First-principles data

SrCdGe (Pnma), r2SCAN structure, axes b < a < c by DFT-PBEsol → product of bulk resistivity and electron mean free path for current along a, with constant mean free path 120 ×10⁻¹⁶ Ω m², resistivity–mean free path product for transport along b, constant-λ approximation 75.7 ×10⁻¹⁶ Ω m², (ρ₀λ)_c, constant mean free path 62.4 ×10⁻¹⁶ Ω m², resistivity-mean free path product ρλ in the constant-λ approximation (from the orientationally averaged conductivity) 79.9 ×10⁻¹⁶ Ω m²
tetragonal BaNi2As2 (I4/mmm), r2SCAN structure by r2SCAN + spin-orbit coupling → product of bulk resistivity and electron mean free path for current along a, with constant mean free path 8.99 ×10⁻¹⁶ Ω m², (ρ₀λ)_c, constant mean free path 30.1 ×10⁻¹⁶ Ω m², resistivity-mean free path product ρλ in the constant-λ approximation (from the orientationally averaged conductivity) 11.7 ×10⁻¹⁶ Ω m²
beta-Ca, r2SCAN-optimized geometry by DFT-PBEsol (remark: the lattice has imaginary phonons at 295 K in one or more functionals) → ρ₀λ product (constant mean free path approximation) 12.9 ×10⁻¹⁶ Ω m²
AgTi2 (I4/mmm, No. 139), r2SCAN-optimized geometry by DFT-PBEsol → product of bulk resistivity and electron mean free path for current along a, with constant mean free path 16.8 ×10⁻¹⁶ Ω m², (ρ₀λ)_c, constant mean free path 10.2 ×10⁻¹⁶ Ω m², resistivity-mean free path product ρλ in the constant-λ approximation (from the orientationally averaged conductivity) 13.8 ×10⁻¹⁶ Ω m²
Pt13In9 (C2/m), r2SCAN structure, axes b < c < a by DFT-r2SCAN → resistivity-mean free path product ρλ in the constant-λ approximation (from the orientationally averaged conductivity) 22.2 ×10⁻¹⁶ Ω m²
Co6Ge6Li (P6/mmm, No. 191), r2SCAN-optimized geometry by LAK → product of bulk resistivity and electron mean free path for current along a, with constant mean free path 47.1 ×10⁻¹⁶ Ω m², (ρ₀λ)_c, constant mean free path 6.53 ×10⁻¹⁶ Ω m², resistivity-mean free path product ρλ in the constant-λ approximation (from the orientationally averaged conductivity) 15.3 ×10⁻¹⁶ Ω m²
Hf2GaSb3 (P-4m2), r2SCAN structure by DFT-HSE06 → product of bulk resistivity and electron mean free path for current along a, with constant mean free path 15.3 ×10⁻¹⁶ Ω m², (ρ₀λ)_c, constant mean free path 77.9 ×10⁻¹⁶ Ω m², resistivity-mean free path product ρλ in the constant-λ approximation (from the orientationally averaged conductivity) 20.9 ×10⁻¹⁶ Ω m²
Bi3In5 (I4/mcm, No. 140), r2SCAN-optimized geometry by DFT-HSE06 (remark: without dispersion, so weakly bound layers or chains may lie too far apart) → product of bulk resistivity and electron mean free path for current along a, with constant mean free path 17.2 ×10⁻¹⁶ Ω m², (ρ₀λ)_c, constant mean free path 24.0 ×10⁻¹⁶ Ω m², resistivity-mean free path product ρλ in the constant-λ approximation (from the orientationally averaged conductivity) 19.0 ×10⁻¹⁶ Ω m²
Pt2SnY (P6_3/mmc, No. 194), r2SCAN-optimized geometry by DFT-r2SCAN → product of bulk resistivity and electron mean free path for current along a, with constant mean free path 12.0 ×10⁻¹⁶ Ω m², (ρ₀λ)_c, constant mean free path 26.4 ×10⁻¹⁶ Ω m², resistivity-mean free path product ρλ in the constant-λ approximation (from the orientationally averaged conductivity) 14.7 ×10⁻¹⁶ Ω m²
NiPd2Te2 (Ibam), r2SCAN structure, axes c < a < b by DFT-PBEsol → product of bulk resistivity and electron mean free path for current along a, with constant mean free path 17.5 ×10⁻¹⁶ Ω m², resistivity–mean free path product for transport along b, constant-λ approximation 16.4 ×10⁻¹⁶ Ω m², (ρ₀λ)_c, constant mean free path 18.3 ×10⁻¹⁶ Ω m², resistivity-mean free path product ρλ in the constant-λ approximation (from the orientationally averaged conductivity) 17.3 ×10⁻¹⁶ Ω m²
LaPt (Cmcm, No. 63) by DFT-PBEsol (remark: not checked against measurements) → product of bulk resistivity and electron mean free path for current along a, with constant mean free path 11.3 ×10⁻¹⁶ Ω m², resistivity–mean free path product for transport along b, constant-λ approximation 15.4 ×10⁻¹⁶ Ω m², (ρ₀λ)_c, constant mean free path 8.35 ×10⁻¹⁶ Ω m², orientation-averaged ρ₀λ figure of merit in the constant-mean-free-path approximation 11.0 ×10⁻¹⁶ Ω m²
B2Nb3Ru5 (P4/mbm, No. 127), r2SCAN-optimized geometry by DFT-PBEsol → product of bulk resistivity and electron mean free path for current along a, with constant mean free path 82.5 ×10⁻¹⁶ Ω m², (ρ₀λ)_c, constant mean free path 13.6 ×10⁻¹⁶ Ω m², resistivity-mean free path product ρλ in the constant-λ approximation (from the orientationally averaged conductivity) 30.7 ×10⁻¹⁶ Ω m²
Cd2Rb5Tl11 (Amm2, No. 38), after r2SCAN structural relaxation, unit cell with a < c < b by DFT-r2SCAN → product of bulk resistivity and electron mean free path for current along a, with constant mean free path 23.0 ×10⁻¹⁶ Ω m², resistivity–mean free path product for transport along b, constant-λ approximation 266 ×10⁻¹⁶ Ω m², (ρ₀λ)_c, constant mean free path 544 ×10⁻¹⁶ Ω m², resistivity-mean free path product ρλ in the constant-λ approximation (from the orientationally averaged conductivity) 61.1 ×10⁻¹⁶ Ω m²
AgPPt5 (P4/mmm, No. 123), r2SCAN-optimized geometry by DFT-HSE06 (remark: the lattice has imaginary phonons at 295 K in one or more functionals) → product of bulk resistivity and electron mean free path for current along a, with constant mean free path 9.65 ×10⁻¹⁶ Ω m², (ρ₀λ)_c, constant mean free path 9.18 ×10⁻¹⁶ Ω m², resistivity-mean free path product ρλ in the constant-λ approximation (from the orientationally averaged conductivity) 9.49 ×10⁻¹⁶ Ω m²
IrIn3 (P42/mnm), r2SCAN structure by r2SCAN + spin-orbit coupling → product of bulk resistivity and electron mean free path for current along a, with constant mean free path 60.2 ×10⁻¹⁶ Ω m², (ρ₀λ)_c, constant mean free path 43.2 ×10⁻¹⁶ Ω m², resistivity-mean free path product ρλ in the constant-λ approximation (from the orientationally averaged conductivity) 53.2 ×10⁻¹⁶ Ω m²
cubic perovskite BaNbO3, r2SCAN-optimized geometry by DFT-HSE06 → ρ₀λ product (constant mean free path approximation) 15.3 ×10⁻¹⁶ Ω m²